Computed values

amorphous indium gallium zinc oxide with an atomic ratio of In:Ga:Zn = 1:3:6, H atom (of a hydroxyl; nearest O at 0.991 and 1.77 Å; its O has Zn at 1.94 Å (which has 4 O), Zn at 1.99 Å (5 O), Zn at 2.07 Å (5 O)) at interstitial H (charge +1; as a hydroxyl; nearest metals Zn at 2.3 Å, Zn at 2.4 Å, Zn at 2.5 Å, Ga at 2.8 Å and Zn at 2.8 Å) by HSE06 on r2SCAN geometries (remark: such values missed their lab check, which had only other elements; a learned potential made the glass) => ²H NMR quadrupolar coupling parameter C_Q 0.215 MHz, EFG asymmetry parameter η 0.04
Sc(MeCp)3 adsorbed on Al/Sc-terminated Al3Sc(111) precovered with 6.9 H per nm², 2.03 nm² cell by r2SCAN+rVV10//rev-vdW-DF2 (remark: the same calculation in rev-vdW-DF2 missed its lab check on clean surfaces; the surface itself rearranges; the search may have missed a lower arrangement of the layer) => adsorption energy (negative values indicate binding) -1.12 eV, weakening of adsorption relative to the clean surface (positive if weaker) 0.52 eV
Re at the coincidence interface of Mo(110) with two sheets of graphene, substituting on the most open Mo site, one solute atom per 1.12 nm², matched at 16:22 surface cells, rotated by 6.2°, graphene strained by -0.1% and -2.6% by r2SCAN+rVV10 (remark: not checked against measurements; an idealized interface, with no sites tried inside the graphene) => ΔE_seg (bulk Mo substitutional reference, negative = exothermic segregation) 0.08 eV
amorphous indium gallium zinc oxide with an atomic ratio of In:Ga:Zn = 1:2:1, O atom (neighbours Ga at 1.85 Å (which has 4 O), Ga at 1.86 Å (4 O), Zn at 2.00 Å (4 O); 3.36 Å from the defect) at an O vacancy (charge +2; the missing O was bonded to 2 Ga and 1 Zn; nearest metals Zn at 2.1 Å, Ga at 2.3 Å, Ga at 2.9 Å, Ga at 3.0 Å and Zn at 3.7 Å) by HSE06 on r2SCAN geometries (remark: such values missed their lab check; a learned potential made the glass) => ¹⁷O C_Q -3.04 MHz, EFG asymmetry parameter η 0.80
amorphous Si3N4 with 4.3 F and 4.3 NH per nm², etch step (*N)2(*NH)SiF + HF(g) + NH3(g) → (*N)2SiF2···*NH2 + NH3(g) (HF adding across the Si-N back bond (to *NH), with NH3 as the proton's relay), at the Si that starts bonded to F at 1.59, N at 1.69, N at 1.80 and N at 1.84 Å, 1.16 nm² cell by transition-state theory on r2SCAN+rVV10 (remark: this method missed its lab check on barriers; its edge-sharing tetrahedra may be unusually reactive; one patch of a glass that a learned potential made; one site of one small amorphous model; other bonds change too; the surface is metastable, as it has a lower form) => log10(k/s⁻¹) for barrier crossing from the adsorbed state at 25 °C 3.8, log10(k/s⁻¹) for barrier crossing from the adsorbed state at 250 °C 7.5, log10(k/s⁻¹) for barrier crossing from the adsorbed state at 600 °C 9.5
rhombohedral MoS2, C_{i} center by HSE06 (remark: a lower state may be missing; this method missed its lab check) => (0/1-) defect level above the top of the valence band 0.57 eV, (0/1-) defect level below the bottom of the conduction band 0.73 eV
wurtzite GaN (P63mc), Ir on Ga's site, charge +1, spin 1/2, about Cs symmetry, nucleus: Ga with 4 N at 1.93 to 1.99 Å, 3.19 Å from the atom with the most spin, mean of 2 alike by HSE06 (remark: the isotropic part lacks core polarization) => ⁶⁹Ga A-tensor eigenvalue of least magnitude -10.4 MHz, intermediate-magnitude principal value of the ⁶⁹Ga hyperfine tensor -12.2 MHz, ⁶⁹Ga principal hyperfine coupling constant (largest in magnitude) -14.0 MHz
hydroxylated (-111) face of monoclinic-phase ZrO2 bearing 4.5 bridging OH groups per square nanometer, N atom (bonded to 3 C; one of 2 alike) of intact adsorbed 1,3-dimethylimidazol-2-ylidene, coverage 0.75 per nm² by r2SCAN ΔSCF on r2SCAN+rVV10 geometries (remark: not checked against measurements; a bond of the surface opens) => N 1s core-level shift vs. N bonded to 3 C in gas-phase 1,3-dimethylimidazol-2-ylidene 0.00 eV, initial-state part of the N 1s shift (relative to N bonded to 3 C in gaseous IMe) 1.21 eV, final-state (screening) part of the N 1s shift (relative to N bonded to 3 C in gaseous IMe) -1.21 eV
gas-phase dissociative electron attachment e⁻ + Ti(NMe2)3(OSiH3) → Ti(NMe2)2(OSiH3)⁻ + NMe2 by B2GP-PLYP-D3(BJ)//ωB97X-D3(BJ) (remark: not checked against measurements; a ground state's spin is unsure) => Eth (thermochemical, 0 K) 3.42 eV
a 2-atom Sb cluster on bare RuAl(110), lowest form found, unreacted with the surface by r2SCAN+rVV10 (remark: this method missed its lab check; the program warned about an electronic state; the slab's magnetism may be an artefact) => island binding energy per atom with respect to well-separated adatoms (> 0 if bound) 0.01 eV, ΔE for detaching one adatom to infinite separation on the surface 0.03 eV, cohesive energy per atom of the adsorbed cluster, including its bonding to the surface, vs. free atoms (positive = bound) 4.36 eV
cubic OsAl (Pm-3m, #221), unsupported (110) film with a thickness of 1.48 nm, made, 7 atomic layers, 300 K, current along [001] by PBEsol + non-self-consistent spin-orbit coupling on rescaled r2SCAN geometries (remark: not checked against measurements) => width-normalised Sharvin conductance GSh/W 20.0 G₀/nm, ballistic conductance per unit area 1.05 ×10¹⁵ S/m², conductance per unit cross section relative to bulk in the ballistic limit 0.864, σ/σ_bulk in the constant relaxation time approximation with τ = τ_bulk 0.600
rhombohedral LaAlO3, F_{i} center, with the pure elements as reservoirs by r2SCAN with HSE06 band edges (remark: a lower state may be missing; not checked against measurements) => defect formation energy at mid-gap 0.84 eV, most stable charge state with the Fermi level at midgap -1 e